Within the study of adsorption in the RPA (on RPBE's orbitals and structures), the (001) surface of MoRu4Ga3 in I4/mmm (sites: 2) is found to have a RPA energy of atop CO relative to its most stable non-atop site of -0.31 eV.
the IrNi3Dy4 (001) surface in Pmm2 was studied in the study of adsorption in the RPA (on RPBE's orbitals and structures), where its RPA energy of atop CO relative to its most stable non-atop site equals 0.27 eV.
the Ga4Ni3Li (110) surface in Im-3m (sites: 2) was studied in the study of adsorption in the RPA (on RPBE's orbitals and structures), where its RPA energy of atop CO relative to its most stable non-atop site equals -0.11 eV.
Within the study of adsorption in the RPA (on RPBE's orbitals and structures), the ZnRhSr2 (0001) surface in R3m is found to have a RPA energy of atop CO relative to its most stable non-atop site of 0.23 eV.
the Be2AuRu (001) surface in P4/mmm was studied in the study of adsorption in the RPA (on RPBE's orbitals and structures), where its RPA energy of atop CO relative to its most stable non-atop site equals -0.46 eV.
Within the study of adsorption in the RPA (on RPBE's orbitals and structures), the (111) surface of Zr2AlGe in Amm2 (sites: 2) is found to have a RPA energy of atop CO relative to its most stable non-atop site of 0.56 eV.
Within the study of adsorption in the RPA (on RPBE's orbitals and structures), the Pd9Ta2Mg (001) surface in I4/mmm is found to have a RPA energy of atop CO relative to its most stable non-atop site of -0.34 eV.
Within the study of adsorption in the RPA (on RPBE's orbitals and structures), the L12 Ir3Zr (111) surface is found to have a RPA energy of atop CO relative to its most stable non-atop site of 0.00 eV.
Within the study of adsorption in the RPA (on RPBE's orbitals and structures), the CdPt3 (111) surface in Pm-3m is found to have a RPA energy of atop CO relative to its most stable non-atop site of 0.19 eV and a ΔE_RPA (top − best non-top site) for H adsorption of 0.29 eV.
the Ir5Nb (131) surface in Cmmm was studied in the study of adsorption in the RPA (on RPBE's orbitals and structures), where its RPA energy of atop CO relative to its most stable non-atop site equals -0.44 eV.
the AgPt5Si (001) surface in P4/mmm was studied in the study of adsorption in the RPA (on RPBE's orbitals and structures), where its RPA energy of atop CO relative to its most stable non-atop site equals -0.24 eV and its ΔE_RPA (top − best non-top site) for H adsorption equals 0.05 eV.
Within the study of adsorption in the RPA (on RPBE's orbitals and structures), the CsCl-type InNi (110) surface is found to have a RPA energy of atop CO relative to its most stable non-atop site of -0.15 eV and a ΔE_RPA (top − best non-top site) for H adsorption of 0.29 eV.
Within the study of adsorption in the RPA (on RPBE's orbitals and structures), the Rh3Mg2Ce (11-20) surface in P-3m1 is found to have a RPA energy of atop CO relative to its most stable non-atop site of -0.43 eV.
The (111) surface of L12 Pt3Zn in Pm-3m was studied in the study of adsorption in the RPA (on RPBE's orbitals and structures), where its RPA energy of atop CO relative to its most stable non-atop site equals 0.04 eV and its ΔE_RPA (top − best non-top site) for H adsorption equals 0.17 eV.
The (101) surface of LiPd5Cu2 in I4/mmm was studied in the study of adsorption in the RPA (on RPBE's orbitals and structures), where its RPA energy of atop CO relative to its most stable non-atop site equals 0.18 eV.
the Ni2MgSi2 (001) surface in Cmcm was studied in the study of adsorption in the RPA (on RPBE's orbitals and structures), where its RPA energy of atop CO relative to its most stable non-atop site equals -0.23 eV.
the Hf2ScN3 (0001) surface in P-3m1 was studied in the study of adsorption in the RPA (on RPBE's orbitals and structures), where its RPA energy of atop CO relative to its most stable non-atop site equals 0.66 eV.